First-principles data

Calculations on a Ti atom (bonded to 2 O at 1.81 to 2.21 Å and 4 N at 2.06 to 2.22 Å; 2.2 Å from the defect's centre; in the electrode's outer plane) at an N vacancy (in the electrode's outer plane) in a stack of monoclinic ZrO$_2$(010) sandwiched between TiN(001) electrodes with an excess of 5.5 O atoms/nm² with r2SCAN meta-GGA (remark: one small model of the interface; includes a wider rearrangement of the stack; atoms move off their sites) yield a topological (Bader) charge of Ti in the ground state of 2.06 e.